Computed values

rhombohedral ordered Rb0.5Na0.5O4Br (R3m) / PBE+D3(BJ) (remark: doubtful) / formation energy per atom -0.3 eV per atom
orthorhombic ZrTaSi4 (F222) / PBE+SOC (remark: doubtful: it includes the strain energy of another functional's geometry) / formation energy per atom -0.5 eV per atom
orthorhombic ordered InP0.4As0.6 (Imm2) / DFT (r2SCAN) / formation energy per atom -0.4 eV per atom
rhombohedral MgAl2O4 (magnesium aluminate) (R3m) / SCAN (remark: doubtful: it includes the strain energy of another functional's geometry) / formation energy per atom -3.3 eV per atom [lab value: MgAl2O4 (spinel, Fd-3m): formation enthalpy = -2300.3 kJ/mol (298 K, internally consistent dataset, optimised value)]
cubic ordered Mo0.5W0.5Co2 (F-43m) / DFT (PBE) (remark: doubtful: it includes the strain energy of another functional's geometry) / formation energy per atom 0.0 eV per atom
rhombohedral VNbCP (R3m) / DFT (PBE) / formation energy per atom -0.6 eV per atom
CSi11 (Pmm2) / DFT-LDA (remark: doubtful: it includes the strain energy of another functional's geometry) / formation energy per atom 0.1 eV per atom
tetragonal LaNiPS (P4/nmm) / DFT (PBEsol) / formation energy per atom -1.2 eV per atom
CdHg7S6Te2 (P3m1) / DFT (PBEsol) / formation energy per atom -0.2 eV per atom
KScCuO3 (Imm2) / DFT (r2SCAN) / formation energy per atom -1.9 eV per atom
rhombohedral Pt3RhAl4 (R3) / PET-OMat-S (machine-learned potential) / formation energy per atom -1.0 eV per atom
tetragonal PbSn5O6 (P4mm) / rev-vdW-DF2 / formation energy per atom -1.4 eV per atom
trigonal MgCd2SeTe2 (P3m1) / DFT (PBE) / formation energy per atom -0.7 eV per atom
tetragonal PbTiO2Te (P4mm) / DFT (PBEsol) / formation energy per atom -1.7 eV per atom
cubic Li2AuBi (F-43m) / PET-OMat-S (machine-learned potential) / formation energy per atom -0.4 eV per atom
rhombohedral BiRuO3 (R3c) / DFT (PBEsol) / formation energy per atom -1.0 eV per atom
hexagonal La2SSe2 (P-6m2) / DFT (PBEsol) / formation energy per atom -1.7 eV per atom
trigonal ordered AlSe0.75S0.25 (P3m1) / rSCAN (remark: doubtful: it includes the strain energy of another functional's geometry) / formation energy per atom -0.9 eV per atom
tetragonal Ba3HfPb2O9 (P4/mmm) / DFT (r2SCAN) / formation energy per atom -2.5 eV per atom
rhombohedral Ni3Cu3Si2 (R-3m) / PET-OMat-S (machine-learned potential) / formation energy per atom -0.2 eV per atom
orthorhombic Nb2OC (Imm2) / DFT (PBEsol) / formation energy per atom -1.2 eV per atom
Ti4C3N (Pm-3m) / DFT (PBEsol) / formation energy per atom -1.2 eV per atom
orthorhombic GeO2 (germanium dioxide) (Ima2) / SevenNet-l3i5 (machine-learned potential) / formation energy per atom -1.6 eV per atom [lab value: GeO2 (phase not stated): formation enthalpy = -580 kJ/mol (298 K)]
LaAl6 (Pm-3m) / DFT (r2SCAN) / formation energy per atom 0.5 eV per atom